According to HSE06 on r2SCAN geometries, an In atom (bonded to 6 O; 3.97 Å from the defect) at interstitial H (charge -1; as H on metal; nearest metals Zn at 1.7 Å, Zn at 1.8 Å, Zn at 2.8 Å, Zn at 3.0 Å and In at 3.0 Å) in non-crystalline In–Ga–Zn oxide with [In]:[Ga]:[Zn] = 1:1:2 (remark: such values missed their lab check, which had only other elements; a learned potential made the glass; usually not the lowest form at this charge) has a ¹¹⁵In nuclear quadrupole coupling constant (C_Q) of 263 MHz.

At the harmonic transition-state theory on RPBE//rev-vdW-DF2 level, cleavage of SiHCl$_{3}$* into SiHCl$_{2}$* + Cl* on a CoSi$_{2}$(111) slab terminated by Si and pre-covered by 3.4 acac per nm² (1.49 nm² cell, acac: acetylacetonate) (remark: the layer rearranges into a lower form than its reference; the layer has a lower arrangement that the search missed; the barrier may be too high, as the path starts above the reactants' lowest state; counts from the reactant's rearranged layer; the top may be too high, as its layer is in a higher form than the reactant's; the barrier may be too low, as DFT didn't follow the whole path; the reactant is unbound in this method, so this means little) shows a log10 of the forward rate coefficient in s⁻¹ at 200 °C of -16.0, a log10 of the forward rate coefficient in s⁻¹ at 300 °C of -10.9 and a log10 of the forward rate coefficient in s⁻¹ at 400 °C of -7.4.

According to HSE06-D3(BJ)//r2SCAN+rVV10, the reaction Ga(acnac)* + Cl* + Hacnac(g) → Ga(acnac)2* + HCl(g) (acnac = 4-iminopent-2-en-2-olate) at a top Ga atom (originally bonded to 3 N and 2 Cl) on GaN(0001), with three Cl for every four top Ga atoms (1.05 nm² cell) (remark: not checked against measurements; a state is an ion pair, not a neutral adsorbed molecule; a state may be metastable; crowded by its periodic images; the polar slab has an unscreened field) has a ligand uptake energy (negative = exothermic) of 2.69 eV.

According to rev-vdW-DF2, an ordered monolayer of the phosphonic acid C4H11O3P (R-PO(OH)2 → RPO3H* + ½ H2, R = butyl) on bare Cu(110) (3.19 molecules per nm², 2 per cell) (remark: this kind of calculation missed its lab check; such changes were mostly too negative; a thicker slab binds a little more weakly) has a work function change upon coating of -0.95 eV.

According to DLPNO-CCSD(T)/CBS//B3LYP-D4 plus ωB97M-V/SMD solvation with no outer waters, the aqueous equilibrium [Sn(NO3)(H2O)3]⁺ + NO3⁻ ⇌ [Sn(NO3)2(H2O)2] + H2O (ligand, in any protonation state: nitrate) (remark: the same calculation in ωB97M-V/SMD missed its lab check; the method's mean absolute error on like measurements is 9.5 log units) has a log10 of the complex formation constant at 25 °C of 2.3.

According to transition-state theory on r2SCAN+rVV10, one HF molecule in a-SiO_x with x = 1.5 (simulation cell: Si$_{44}$O$_{66}$) (at one cell's bottleneck, in a ring of 7 Si and 5 O atoms, centred 2.05 Å from the nearest atom of the undisturbed glass, closest contact H to O 1.43 Å) (remark: not checked against measurements; the glass is a bond-switching model; uncertain by an order of magnitude or more; a real film may be far more permeable) has a log₁₀[P/(mol m⁻¹ s⁻¹ Pa⁻¹)] (that cell, dilute gas, 200 °C) of -17.8, a log₁₀[P/(mol m⁻¹ s⁻¹ Pa⁻¹)] (that cell, dilute gas, 400 °C) of -17.0 and a log₁₀[P/(mol m⁻¹ s⁻¹ Pa⁻¹)] (that cell, dilute gas, 900 °C) of -16.2.

At the DFT-HSE06 level, the H interstitial (H$_{i}$) in zinc telluride (ZnTe) in F$\bar{4}$3m (in the q = -1 charge state) (remark: rough, as an atom is too loosely held to be harmonic) shows an on-site force constant of H along the softest direction of 1.6 eV/Å², a H self-force constant in the principal direction of intermediate stiffness of 4.4 eV/Å² and a maximum principal value of the onsite force-constant tensor Φ$_{ii}$ of the hydrogen atom of 6.7 eV/Å².

According to r2SCAN+rVV10, the reaction Cd* + 2 F* + CO(g) → Cd vacancy + CdF2(CO)(g) at a top Cd atom (originally bonded to 7 F) on (111) surface of CdF$_{2}$ (surface unit cell of 1.50 nm²) (remark: not checked against measurements) has an overall reaction energy per atom removed of 4.54 eV.

At the rev-vdW-DF2//r2SCAN+rVV10 level, the reaction 1/2 F2(g) → F(surface) on clean (2×2) adatom-reconstructed Si(111) surface, with rest atoms, after uptake of 10.4 F atoms/nm² (surface unit cell of 1.53 nm²) (remark: r2SCAN+rVV10 missed its lab check on metals; a rebuilt layer, which a real surface needn't reach) shows a ΔE$_{r}$ averaged over coverage from 0 to this value of -4.44 eV and a ΔE$_{r}$ averaged over the coverage interval starting at 7.8 nm⁻² and ending at this coverage of -4.35 eV.

At the r2SCAN+rVV10 level, the band of the O-H stretch of hydrogen-bonded OH bonded to two Al (the highest in wavenumber of 4 such; one mode per cell) at the reacting site after the step O-H* + (O)2HfCl2* → (O)3HfCl* + HCl (earlier: HfCl4 binds at O-H and loses Cl as HCl, then the grafted group loses Cl as HCl to another O-H) on hydroxylated α-Al$_{2}$O$_{3}$(0001) (15.3 bridging OH/nm²) (1.4 nm² supercell) (remark: such values missed their lab check in r2SCAN+rVV10; the product may have lower forms; rough for a hydrogen-bonded group) shows an anharmonicity-corrected wavenumber (Morse model) of 3639 1/cm.

At the DFT-PBEsol level, Sn-doped polar orthorhombic Hf$_{0.5}$Zr$_{0.5}$O$_{2}$ (Pca2₁) with Sn on 6.25% of cation sites ((001) layer under equibiaxial strain of 0%, one Hf$_{15}$Zr$_{15}$Sn$_{2}$O$_{64}$ special quasi-random cell, domain-wall-free switching with interchange of spacer and polar sublayers) (remark: not checked against measurements) shows a polarization switching barrier of 57.0 meV per formula unit, a ΔE between final and initial polarization states, E$_{final}$ − E$_{initial}$, with dopants kept on their original sites of 0.1 meV per formula unit and a P$_{sp}$ (half the switching charge along c) of 52.6 μC cm⁻².

According to DFT-r2SCAN, an O atom (bonded to 2 In, 1 Ga and 1 Zn; 2.71 Å from the defect) at an O vacancy holding one H (charge -1; as H on metal; the missing O was bonded to 1 Ga and 3 Zn; nearest metals Zn at 1.7 Å, Ga at 2.1 Å, Zn at 2.5 Å, Zn at 2.8 Å and In at 2.8 Å) in non-crystalline In–Ga–Zn oxide with [In]:[Ga]:[Zn] = 2:1:2 (remark: not checked against measurements; a learned potential made the glass; it may ionize in a larger cell; metals trap two of the electrons, and in HSE06 such forms are almost never as stable as charge +1; without the cell's charged background, about 0.2 eV higher per unit of positive charge; with the core hole its sign may differ) has an initial-state chemical shift of the O 1s binding energy from its mean in the defect-free film of -0.61 eV and a ΔE$_{B}$(O 1s, initial state) with respect to the same site in the defect-free cell of 0.02 eV.

According to harmonic transition-state theory on r2SCAN+rVV10//rev-vdW-DF2, the surface reaction SiHCl$_{3}$* → SiHCl$_{2}$* + Cl* on silicon-terminated NbSi$_{2}$(10$\bar{1}$2) precovered with 3.9 N(CH$_{3}$)$_{2}$/nm² (1.53 nm² surface supercell) (remark: the same calculation in rev-vdW-DF2 missed its lab check on clean surfaces' barriers; the surface itself rearranges; the layer rearranges into a higher form than its reference, and a lower one may exist; the barrier may be too low, as DFT didn't follow the whole path) has a base-10 logarithm of the per-site reverse rate constant in s⁻¹ at 300 °C and unit coverages of -0.8.

According to DD-r2SCAN, the Ca-H pair (Ca$_{Al}$–H$_{i}$) in w-aluminium nitride (charge-state-specific ground-state geometry) (remark: not checked against measurements) has a relaxation volume for q = +1, E$_{F}$ at the VBM of 13.9 Å³, a relaxation volume (charge state +1, electron reservoir at the CBM) of 20.9 Å³, a dE_f/dε_∥ ((001) biaxial strain, tension positive, charge state +1, E$_{F}$ = E$_{VBM}$) of -214 meV/%, a minimum ∂E$_{form}$/∂ε over orientations, uniaxial tension along [100] with lateral relaxation, charge state +1, Fermi level at E$_{v}$ of -77 meV/% and a maximum strain derivative of the defect formation energy over orientations, uniaxial tension along [100], charge state +1, Fermi level at the VBM of -75 meV/%.

At the DFT-r2SCAN level, the F-S pair (F$_{O}$–S$_{O}$) in monoclinic hafnium dioxide (defect charge -1, O site with CN = 3, host d(O–Hf) = 2.04–2.14 Å) (remark: such values missed their lab check, which had only other elements; the frozen core may make Hf's shifts 10 to 20% too large) shows a Hf 4f initial-state CLS (binding-energy scale, perfect-crystal reference) of one atom at a distance of 1.8 Å from the defect centre of -0.73 eV, a hafnium 4f initial-state core-level shift (CLS) in binding energy with respect to the pristine crystal, for the one atom with the lower value among 2 inequivalent types 2.9 Å from the center of the defect of -0.33 eV, an initial-state Hf 4f core-level shift (CLS, binding-energy scale) from pristine bulk for one atom in the shell 2.9 Å from the defect center, higher in value of the shell's 2 site classes of 0.21 eV, a Hf 4f initial-state CLS (binding-energy scale, perfect-crystal reference) of one atom at a distance of 3.1 Å from the defect centre of -0.25 eV, a hafnium 4f initial-state core-level shift (CLS) in binding energy with respect to the pristine crystal, for the one atom with the lower value among 2 inequivalent types 3.2 Å from the center of the defect of -0.15 eV and an initial-state Hf 4f core-level shift (CLS, binding-energy scale) from pristine bulk for one atom in the shell 3.2 Å from the defect center, higher in value of the shell's 2 site classes of 0.18 eV.

According to RPBE on r2SCAN geometries, vacancy-mediated Ca diffusion in Ti$_{2}$CN in I4$_{1}$/amd (alloy with ordered site occupancy, diffusing atom at a Ti lattice site, forming a pair with a missing Ti atom) (remark: not checked against measurements) has a solute–vacancy binding enthalpy at 0 K (positive when the pair is bound) of 0.01 eV.

At the BEEF-vdW on rescaled rev-vdW-DF2 geometries level, one zirconium atom incorporated on the titanium sublattice of TiSi at 0.8 Å below the Si/Ti-terminated (210) face (b < c < a setting) (remark: the same calculation in rev-vdW-DF2 missed its lab check on pure metals) shows a Zr_Ti defect formation energy with chemical potentials from solid Zr and solid Ti of -0.16 eV and a seg. energy (ref. like site at depth 5.1 Å, negative favors this site) of -0.14 eV.

According to HISS, Hf-site Mn (Mn$_{Hf}$) in zircon-type hafnium orthosilicate (total spin moment of 4 μB in the +1 charge state and 3 μB in the 0 charge state) (remark: the spin is unsure; such values missed their lab check) has an emission bandwidth at 0 K for electron capture by a center of charge +1 of 0.63 eV.

At the DFT-r2SCAN level, rhombohedral InGaZnO$_{4}$ (R3m) with Ge substituting for 11.1% of the Zn (1.4×10²¹ dopants per cm³) (periodically doped crystal, Ga and Zn segregated by layer, neutral dopants in a C$_{s}$ configuration, cell held at the pristine r2SCAN size and shape, no spin-orbit interaction) (remark: the same calculation in HSE06 missed its lab check) shows an optical effective mass along the c axis (undoped host, rigid bands, same electron concentration) of 1.01 m_0 and an optical effective mass for E ⊥ c (pure host, rigid bands, equal electron count) of 0.540 m_0.

According to TASK, an As vacancy near the interface of Al2O3 on Ga-terminated GaAs(001) (1.7 Å into the GaAs from interface 1, the upper cation-terminated (001) face of GaAs against Al2O3, at a site bonded to 4 Ga) (remark: one site in one model; a metastable level in HSE06; the defect moves or rebonds away from this site; the same calculation in HSE06 missed its lab check) has a (-2/-3) charge transition level above the VBM of GaAs of 0.57 eV.

At the r2SCAN+rVV10 level, the reaction Hf-N + H2 → Hf-H + H-N of one molecule with one Hf-N bond in Hf$_{2}$Si$_{2}$O$_{5}$N$_{2}$ in the amorphous state (at one 2.22 Å bond picked as typical, with the attacked Hf bonded to 3 O and 4 N, and the leaving N to 4 Hf at angles of 94°, 112° and 113° to the bond, with the molecule beside it, before it reacts) (remark: a learned potential made the glass) shows a QTAIM charge of the attacked Hf center of 2.51 e, a QTAIM charge of the leaving N atom of -1.71 e, an atoms-in-molecules (AIM) net charge of the molecule's attacking hydrogen of -0.01 e and a partial charge (Bader) on the transferred H of 0.01 e.

At the r2SCAN-D4//ωB97X-D3(BJ) level, the pre-reactive complex of the abstraction Pt(CH$_{3}$)$_{2}$(CO)$_{2}$ + NH$_{2}$ → Pt(CH$_{2}$)(CH$_{3}$)(CO)$_{2}$ + NH$_{3}$ in the gas phase (spin multiplicity 2) (remark: not checked against measurements) shows a H$_{rel}$ (298 K, separated reactants as zero) of 0.0 kJ/mol.

At the PW6B95-D3(BJ)//ωB97X-D3(BJ) level, the gas-phase protolysis Ru(MeCp)2 + HCl → Ru(MeCp)Cl + MeCpH (MeCpH: 1-methylcyclopentadiene) (remark: the same calculation in ωB97M-V missed its lab check on transition metals' reaction enthalpies) shows a reaction enthalpy ΔH$_{r}$ (298 K) of 191.9 kJ/mol.

At the DFT-r2SCAN level, B diffusion along the coincidence interface of Rh(111) with Al-terminated α-Al2O3(0001) (matched at 3:1 surface cells, rotated by 30°, Al2O3 strained by -2.2% and -2.2%) (remark: this method missed its lab check; an idealized interface; the cell's two interfaces act on each other across the thin layer) shows an energy penalty for substitutional occupancy by B relative to its most stable state there of 0.82 eV and an energy of interstitial B above the most favourable B configuration there of 0.00 eV.